Calculated properties

PET-OMat-S (machine-learned potential) run on Al2BGa3N6 (P3m1, no. 156) finished: Voigt–Reuss–Hill shear modulus = 128.0 GPa, isotropic Young's modulus in the Voigt–Reuss–Hill (VRH) scheme = 315.1 GPa, elastic modulus C11 = 396.8 GPa, elastic modulus C12 = 112.3 GPa, elastic modulus C13 = 78.35 GPa, elastic modulus C33 = 427.5 GPa